Computed values

When O migration by the interstitial mechanism in Mo [Im-3m] (at the highest saddle for diffusion in three dimensions, O next to 4 Mo) is calculated with DFT-r2SCAN, the shortest O-Mo interatomic distance is 1.95 Å, the O offset from the nearest ideal Mo position is 1.73 Å and the O jump distance is 1.26 Å.